First-principles data

EAM (force field) gives Co2Pt2Ni3 [Cm] a bulk modulus K of 202 GPa. PBEsol predicts that KZnCl3 [Pm-3m] has a bulk modulus K of 42 GPa. EAM (force field) predicts that TiTaMoCo [F-43m] has a bulk modulus K of 162 GPa. r²SCAN gives Ta2Au [C2/m] (on the lattice of V2Au) a bulk modulus K of 409 GPa. optPBE-vdW predicts that MgBi2Te4 [R-3m] has a bulk modulus K of 28 GPa. MACE-MPA-0 (machine-learned potential) gives Cd2Hg2SeTe3 [P3m1] a bulk modulus K of 34 GPa. r²SCAN predicts that IrRhZnGa [F-43m] has a bulk modulus K of 224 GPa. r2SCAN+D3(BJ) gives RuSe2 [P63/mmc] a bulk modulus K of 53 GPa. CHGNet 0.3.0 (machine-learned potential) predicts that BaGeV2O8 [P-3m1] has a bulk modulus K of 60 GPa. LDA predicts that ordered W0.5Mo0.5 [Fd-3m] has a bulk modulus K of 320 GPa. SevenNet-l3i5 (machine-learned potential) gives CrBiTe2 [R-3m] a bulk modulus K of 46 GPa. SevenNet-0 (machine-learned potential) gives Hf2Ti2Hg2AlGa [Pmm2] a bulk modulus K of 105 GPa. PET-OMat-S (machine-learned potential) gives La2Rh4FeSb3 [P-4m2] a bulk modulus K of 119 GPa. Stillinger-Weber (force field) gives zinc-blende HgSe a bulk modulus K of 52 GPa. Experimentally, it has a bulk modulus of 51.7 GPa (zincblende). r²SCAN predicts that EuHg [Pm-3m] has a bulk modulus K of 40 GPa. LDA gives Y3CuO [P4/mbm] a bulk modulus K of 96 GPa. PBEsol predicts that MgIrNiIn [F-43m] has a bulk modulus K of 151 GPa. MACE-MPA-0 (machine-learned potential) gives LaHgGa2Al4 [P4/mmm] (remark: doubtful: it relaxed to a cell whose proportions differ from the given one's by over 8%) a bulk modulus K of 72 GPa. HSE06 predicts that Cu2InGaO4 [R-3m] has a bulk modulus K of 150 GPa. r2SCAN+rVV10 gives CoNi2Ge [P4/mmm] (remark: doubtful) a bulk modulus K of 200 GPa. MACE-MPA-0 (machine-learned potential) predicts that Ti3V2Co3 [Immm] has a bulk modulus K of 181 GPa. PET-MAD-S 1.6 (machine-learned potential) gives Pt2Cd2SeTe3 [I4/mmm] a bulk modulus K of 76 GPa. EAM (force field) gives FePd5 [R32] a bulk modulus K of 194 GPa. PBEsol predicts that Rh2In3 [P-3m1] has a bulk modulus K of 132 GPa.